Computed values

## orthorhombic Li5Pd6Ge (lithium palladium germanide) [Cmmm]
DFT-r2SCAN results
interband ε2 (0.5 eV): 68
interband ε2 (0.75 eV): 53
interband ε2 (1 eV): 43
interband ε2 (1.25 eV): 33
interband ε2 (1.5 eV): 23
interband ε2 (2 eV): 15

## Zr2VMn3 [R-3m]
DFT-r2SCAN results
interband ε2 (3 eV): 16
interband ε2 (5 eV): 9.8

## hexagonal Sr-Ag-Al compound SrAg4Al6 [P-6m2]
DFT-r2SCAN results
interband ε2 (3 eV): 15
interband ε2 (5 eV): 3.2

## cubic Fe-Ir compound Fe7Ir [Im-3m]
DFT-r2SCAN results
interband ε2 (3 eV): 14
interband ε2 (5 eV): 6.3

## cubic Sr-La-Ag-Zn compound SrLaAgZn [F-43m]
DFT-r2SCAN results
interband ε2 (0.5 eV): 39
interband ε2 (0.75 eV): 40
interband ε2 (1 eV): 24
interband ε2 (1.25 eV): 15
interband ε2 (1.5 eV): 12
interband ε2 (2 eV): 15

## BaSrCuGe2Si [Fmmm]
DFT-r2SCAN results
interband ε2 (3 eV): 13
interband ε2 (5 eV): 6.9

## hexagonal Rh6Ge2Si [P-62m]
DFT-r2SCAN results
interband ε2 (0.5 eV): 78
interband ε2 (0.75 eV): 61
interband ε2 (1 eV): 48
interband ε2 (1.25 eV): 45
interband ε2 (1.5 eV): 36
interband ε2 (2 eV): 21

## tetragonal Ta-Nb-Sn compound Ta2Nb5Sn [I4/mmm]
DFT-r2SCAN results
interband ε2 (3 eV): 16
interband ε2 (5 eV): 15

## Ca2Au2Al [C2/c]
DFT-r2SCAN results
interband ε2 (3 eV): 3.7
interband ε2 (5 eV): 4.9

## orthorhombic Mo-Pt compound MoPt3 [Pmmn]
DFT-r2SCAN results
interband ε2 (0.5 eV): 58
interband ε2 (0.75 eV): 56
interband ε2 (1 eV): 57
interband ε2 (1.25 eV): 51
interband ε2 (1.5 eV): 51
interband ε2 (2 eV): 47

## tetragonal Zn-Al compound Zn4Al5 [I4/mmm]
DFT-r2SCAN results
interband ε2 (3 eV): 9.4
interband ε2 (5 eV): 1.4

## tetragonal La2Zn4Ga3Si (lanthanum zinc gallium silicide) [P-4m2]
DFT-r2SCAN results
interband ε2 (0.5 eV): 94
interband ε2 (0.75 eV): 57
interband ε2 (1 eV): 32
interband ε2 (1.25 eV): 27
interband ε2 (1.5 eV): 25
interband ε2 (2 eV): 28

## orthorhombic Ba2AgN (barium silver nitride) [Cmcm]
r2SCAN+rVV10 results
interband ε2 (0.5 eV): 6.0
interband ε2 (0.75 eV): 5.6
interband ε2 (1 eV): 8.2
interband ε2 (1.25 eV): 8.2
interband ε2 (1.5 eV): 10
interband ε2 (2 eV): 15

## trigonal NbVC (niobium vanadium carbide) [P3m1]
DFT-r2SCAN results
interband ε2 (0.5 eV): 69
interband ε2 (0.75 eV): 50
interband ε2 (1 eV): 37
interband ε2 (1.25 eV): 31
interband ε2 (1.5 eV): 29
interband ε2 (2 eV): 26

## tetragonal LaCoNiP2 (lanthanum cobalt nickel phosphide) [I-4m2]
DFT-r2SCAN results
interband ε2 (3 eV): 9.8
interband ε2 (5 eV): 9.3

## tetragonal La-Ag-Al compound La2Ag3Al5 [P-4m2]
DFT-r2SCAN results
interband ε2 (0.5 eV): 82
interband ε2 (0.75 eV): 54
interband ε2 (1 eV): 39
interband ε2 (1.25 eV): 33
interband ε2 (1.5 eV): 23
interband ε2 (2 eV): 26

## tetragonal Ti-Zn-Al compound Ti9Zn2Al [P4/mmm]
DFT-r2SCAN results
interband ε2 (3 eV): 17
interband ε2 (5 eV): 7.4

## rhombohedral Ti-V-Mo compound Ti4V2Mo [R-3m]
DFT-r2SCAN results
interband ε2 (0.5 eV): 115
interband ε2 (0.75 eV): 72
interband ε2 (1 eV): 56
interband ε2 (1.25 eV): 42
interband ε2 (1.5 eV): 32
interband ε2 (2 eV): 19

## Ca4Zn2Ga [R-3m]
DFT-r2SCAN results
interband ε2 (0.5 eV): 66
interband ε2 (0.75 eV): 53
interband ε2 (1 eV): 49
interband ε2 (1.25 eV): 24
interband ε2 (1.5 eV): 18
interband ε2 (2 eV): 7.4

## tetragonal BaNiGe3 (barium nickel germanide) [I4mm]
DFT-r2SCAN results
interband ε2 (0.5 eV): 43
interband ε2 (0.75 eV): 38
interband ε2 (1 eV): 28
interband ε2 (1.25 eV): 17
interband ε2 (1.5 eV): 17
interband ε2 (2 eV): 21

## orthorhombic Sc-Sn compound Sc3Sn4 [Cmcm]
DFT-r2SCAN results
interband ε2 (3 eV): 17
interband ε2 (5 eV): 9.1

## LaYMg14 [P-6m2]
DFT-r2SCAN results
interband ε2 (3 eV): 6.0
interband ε2 (5 eV): 2.0

## hexagonal Sr-Mg-Rh compound SrMg3Rh2 [P6/mmm]
DFT-r2SCAN results
interband ε2 (0.5 eV): 23
interband ε2 (0.75 eV): 36
interband ε2 (1 eV): 37
interband ε2 (1.25 eV): 18
interband ε2 (1.5 eV): 18
interband ε2 (2 eV): 14

## tetragonal Sc-Ni-Zn compound Sc4Ni3Zn [P4/mmm]
DFT-r2SCAN results
interband ε2 (0.5 eV): 44
interband ε2 (0.75 eV): 22
interband ε2 (1 eV): 13
interband ε2 (1.25 eV): 7.6
interband ε2 (1.5 eV): 4.8
interband ε2 (2 eV): 7.2